Simulation summary

| Formula | System | Method | Remark | Initial-state adsorption energy ΔE_ads (negative if energetically favourable) [eV] | Overall reaction energy ΔE (isolated reactants → isolated products) [eV] | Energy of reaction with all products still adsorbed, relative to the isolated reactants [eV] | ΔE_des (gaseous product) [eV] |
|---|---|---|---|---|---|---|---|
| hydroxylated α-cristobalite SiO₂(101) (single silanols, 4.9 OH/nm²) | reaction O-H* + POCl3 → O-POCl2* + HCl (first ligand exchange), 1.63 nm² surface cell | r2SCAN+rVV10 | not checked against measurements | -0.68 | -0.88 | -1.24 | 0.36 |